PBEsol gives ThSn2 in Cmcm a logarithmically averaged phonon energy ħω_log of 11.1 meV and a product λ⟨ω²⟩ of EPC constant and mean square phonon frequency of 37 meV².
PBEsol gives MoRe in Pm-3m, No. 221 a logarithmically averaged phonon energy ħω_log of 12.8 meV, a clean-limit London penetration depth of 34 nm, a coherence length ξ of the defect-free superconductor of 17 nm, a superconducting gap anisotropy on the Fermi surface of 31 % and a product λ⟨ω²⟩ of EPC constant and mean square phonon frequency of 377 meV².
PBEsol gives LiRu$_{2}$B$_{2}$ in P4/mbm, No. 127 a logarithmically averaged phonon energy ħω_log of 20.6 meV, a clean-limit London penetration depth of 65 nm, a coherence length ξ of the defect-free superconductor of 236 nm, a superconducting gap anisotropy on the Fermi surface of 111 % and a product λ⟨ω²⟩ of EPC constant and mean square phonon frequency of 395 meV².
PBEsol gives LiIr2Ga in Fm-3m a logarithmically averaged phonon energy ħω_log of 9.0 meV, a clean-limit London penetration depth of 30 nm, a coherence length ξ of the defect-free superconductor of 341 nm, a superconducting gap anisotropy on the Fermi surface of 75 %, a product λ⟨ω²⟩ of EPC constant and mean square phonon frequency of 107 meV² and a thermodynamic critical field H$_{c}$ at 0 K of 25 mT.
PBEsol predicts that TiMo in Cmmm, No. 65 has a logarithmically averaged phonon energy ħω_log of 18.4 meV, a clean-limit London penetration depth of 36 nm, a coherence length ξ of the defect-free superconductor of 61 nm, a superconducting gap anisotropy on the Fermi surface of 44 % and a product λ⟨ω²⟩ of EPC constant and mean square phonon frequency of 354 meV².
PBEsol predicts that YScTeSe in R3m, No. 160 has a logarithmically averaged phonon energy ħω_log of 13.3 meV, a clean-limit London penetration depth of 74 nm, a coherence length ξ of the defect-free superconductor of 3522 nm and a product λ⟨ω²⟩ of EPC constant and mean square phonon frequency of 97 meV².
PBEsol gives Sc$_{3}$InO in Pm-3m, No. 221 a logarithmically averaged phonon energy ħω_log of 26.0 meV and a product λ⟨ω²⟩ of EPC constant and mean square phonon frequency of 251 meV².
PBEsol predicts that Ti$_{3}$O in P-31m, No. 162 has a logarithmically averaged phonon energy ħω_log of 24.5 meV, a clean-limit London penetration depth of 91 nm, a coherence length ξ of the defect-free superconductor of 152 nm, a superconducting gap anisotropy on the Fermi surface of 28 % and a product λ⟨ω²⟩ of EPC constant and mean square phonon frequency of 396 meV².
PBEsol gives BaPd in Cmcm, No. 63 a logarithmically averaged phonon energy ħω_log of 7.5 meV and a product λ⟨ω²⟩ of EPC constant and mean square phonon frequency of 7 meV².
r2SCAN predicts that MoBeGa$_{2}$ in I4/mmm, No. 139 has a logarithmically averaged phonon energy ħω_log of 34.0 meV and a twice the first moment of the Eliashberg function α²F(ω) in r2SCAN of 86 meV².
PBEsol gives LaPtSi in I4$_{1}$md, No. 109 a logarithmically averaged phonon energy ħω_log of 12.1 meV, a clean-limit London penetration depth of 92 nm, a coherence length ξ of the defect-free superconductor of 42 nm and a superconducting gap anisotropy on the Fermi surface of 56 %.
PBEsol gives Nb$_{2}$CN in P6$_{3}$/mmc, No. 194 a logarithmically averaged phonon energy ħω_log of 31.5 meV, a clean-limit London penetration depth of 44 nm, a coherence length ξ of the defect-free superconductor of 79 nm, a superconducting gap anisotropy on the Fermi surface of 35 % and a product λ⟨ω²⟩ of EPC constant and mean square phonon frequency of 1024 meV².
PBEsol gives ScRhGeH in P4/nmm, No. 129 a logarithmically averaged phonon energy ħω_log of 23.6 meV, a clean-limit London penetration depth of 64 nm, a coherence length ξ of the defect-free superconductor of 288 nm, a superconducting gap anisotropy on the Fermi surface of 48 % and a product λ⟨ω²⟩ of EPC constant and mean square phonon frequency of 755 meV².
PBEsol gives LiTc2Rh3 in P-6m2 a logarithmically averaged phonon energy ħω_log of 19.7 meV, a clean-limit London penetration depth of 40 nm, a coherence length ξ of the defect-free superconductor of 110 nm, a superconducting gap anisotropy on the Fermi surface of 79 %, a product λ⟨ω²⟩ of EPC constant and mean square phonon frequency of 291 meV² and a pair-breaking current density in the absence of defects of 57 MA/cm².
PBEsol predicts that LaRhIn5 in P4/mmm has a logarithmically averaged phonon energy ħω_log of 11.4 meV and a product λ⟨ω²⟩ of EPC constant and mean square phonon frequency of 43 meV².
PBEsol gives ScZrPS in P4/mmm, No. 123 a logarithmically averaged phonon energy ħω_log of 18.0 meV, a clean-limit London penetration depth of 40 nm, a coherence length ξ of the defect-free superconductor of 141 nm, a superconducting gap anisotropy on the Fermi surface of 57 %, a product λ⟨ω²⟩ of EPC constant and mean square phonon frequency of 322 meV² and a thermodynamic critical field H$_{c}$ at 0 K of 44 mT.
PBEsol predicts that Hf$_{2}$BeZnB in Amm2, No. 38 has a logarithmically averaged phonon energy ħω_log of 21.0 meV and a product λ⟨ω²⟩ of EPC constant and mean square phonon frequency of 362 meV².
PBEsol predicts that MoGaGe in I4mm, No. 107 has a logarithmically averaged phonon energy ħω_log of 17.6 meV, a clean-limit London penetration depth of 61 nm, a coherence length ξ of the defect-free superconductor of 300 nm, a superconducting gap anisotropy on the Fermi surface of 52 % and a product λ⟨ω²⟩ of EPC constant and mean square phonon frequency of 193 meV².
PBEsol gives Zr6IrBi2 in P-62m a logarithmically averaged phonon energy ħω_log of 12.3 meV, a clean-limit London penetration depth of 72 nm, a coherence length ξ of the defect-free superconductor of 642 nm and a product λ⟨ω²⟩ of EPC constant and mean square phonon frequency of 100 meV².
PBEsol predicts that CaIr$_{2}$SiP in I4mm, No. 107 has a logarithmically averaged phonon energy ħω_log of 23.6 meV and a product λ⟨ω²⟩ of EPC constant and mean square phonon frequency of 245 meV².
PBEsol gives ullmannite-type PdSbS in P2$_{1}$3, No. 198 a logarithmically averaged phonon energy ħω_log of 17.8 meV, a clean-limit London penetration depth of 89 nm, a coherence length ξ of the defect-free superconductor of 611 nm and a product λ⟨ω²⟩ of EPC constant and mean square phonon frequency of 223 meV².
PBEsol predicts that Re$_{2}$AlSi$_{2}$ in I4/mmm, No. 139 has a logarithmically averaged phonon energy ħω_log of 19.6 meV, a clean-limit London penetration depth of 54 nm, a coherence length ξ of the defect-free superconductor of 418 nm, a superconducting gap anisotropy on the Fermi surface of 76 % and a product λ⟨ω²⟩ of EPC constant and mean square phonon frequency of 296 meV².
PBEsol gives Y$_{3}$ScZn$_{4}$ in Im-3m, No. 229 a logarithmically averaged phonon energy ħω_log of 11.4 meV, a clean-limit London penetration depth of 68 nm, a coherence length ξ of the defect-free superconductor of 70 nm, a superconducting gap anisotropy on the Fermi surface of 69 % and a product λ⟨ω²⟩ of EPC constant and mean square phonon frequency of 147 meV².
PBEsol gives L10 ZrHg in P4/mmm a logarithmically averaged phonon energy ħω_log of 11.5 meV, a clean-limit London penetration depth of 42 nm, a coherence length ξ of the defect-free superconductor of 693 nm and a product λ⟨ω²⟩ of EPC constant and mean square phonon frequency of 98 meV².
PBEsol predicts that AcRuH$_{3}$ in Pm-3m, No. 221 has a logarithmically averaged phonon energy ħω_log of 20.1 meV, a clean-limit London penetration depth of 43 nm, a coherence length ξ of the defect-free superconductor of 217 nm, a superconducting gap anisotropy on the Fermi surface of 57 % and a product λ⟨ω²⟩ of EPC constant and mean square phonon frequency of 1835 meV².
PBEsol predicts that YCo$_{2}$B$_{2}$C in I4/mmm, No. 139 has a logarithmically averaged phonon energy ħω_log of 28.5 meV and a product λ⟨ω²⟩ of EPC constant and mean square phonon frequency of 460 meV².
PBEsol gives LiGaAl in Cmmm, No. 65 a logarithmically averaged phonon energy ħω_log of 17.1 meV, a clean-limit London penetration depth of 32 nm, a coherence length ξ of the defect-free superconductor of 684 nm, a superconducting gap anisotropy on the Fermi surface of 41 % and a product λ⟨ω²⟩ of EPC constant and mean square phonon frequency of 264 meV².
PBEsol predicts that Ti2TcPd in Fm-3m has a logarithmically averaged phonon energy ħω_log of 19.4 meV, a clean-limit London penetration depth of 49 nm, a coherence length ξ of the defect-free superconductor of 1245 nm and a product λ⟨ω²⟩ of EPC constant and mean square phonon frequency of 191 meV².
PBEsol predicts that Ti3Sb in Pm-3n has a logarithmically averaged phonon energy ħω_log of 15.0 meV, a clean-limit London penetration depth of 82 nm, a coherence length ξ of the defect-free superconductor of 5 nm, a superconducting gap anisotropy on the Fermi surface of 26 % and a product λ⟨ω²⟩ of EPC constant and mean square phonon frequency of 536 meV².
PBEsol predicts that dibarium nitride in R-3m, No. 166 has a logarithmically averaged phonon energy ħω_log of 15.9 meV, a clean-limit London penetration depth of 109 nm, a coherence length ξ of the defect-free superconductor of 150 nm, a superconducting gap anisotropy on the Fermi surface of 65 % and a product λ⟨ω²⟩ of EPC constant and mean square phonon frequency of 258 meV².
PBEsol gives Li$_{4}$H in Pm-3m, No. 221 a logarithmically averaged phonon energy ħω_log of 35.7 meV, a clean-limit London penetration depth of 66 nm, a coherence length ξ of the defect-free superconductor of 48 nm, a superconducting gap anisotropy on the Fermi surface of 134 % and a product λ⟨ω²⟩ of EPC constant and mean square phonon frequency of 1407 meV².
PBEsol gives BiPtBr in P4/nmm, No. 129 a logarithmically averaged phonon energy ħω_log of 6.9 meV, a clean-limit London penetration depth of 71 nm, a coherence length ξ of the defect-free superconductor of 401 nm, a superconducting gap anisotropy on the Fermi surface of 88 % and a product λ⟨ω²⟩ of EPC constant and mean square phonon frequency of 42 meV².